First-principles data

According to rev-vdW-DF2, an ordered monolayer of the carboxylic acid C9H18O2 (R-COOH → RCOO* + ½ H2, R = octyl) on bare Ag(111) (3.97 molecules per nm², 2 per cell) (remark: this kind of calculation missed its lab check) has a monolayer thickness (from the uncoated surface's top atom to the molecules', not counting H) of 9.8 Å.
At the r²SCAN ΔSCF on r²SCAN+rVV10 geometries level, a surface Ni atom (bonded to 4 Si, and to C and Mo of the adsorbate; 0.1 Å above the adsorbate-free surface's top heavy atom) beside intact adsorbed Mo(CO)6 on clean (010)-oriented NiSi surface (Pnma convention, b shorter than a and c) (surface concentration Γ = 0.89 nm⁻²) (remark: its lab check passed, but had no case like this; the thin slab distorts; the surface is metastable, as it has a lower form; at best metastable, as a reacted form is lower; a bond of the surface opens) shows a core-level Ni 2p3/2 binding-energy shift (relative to the substrate's own line) of -0.58 eV, an initial-state part of the Ni 2p3/2 shift (relative to the substrate's own line) of -0.53 eV and a final-state (screening) part of the Ni 2p3/2 shift (relative to the substrate's own line) of -0.05 eV.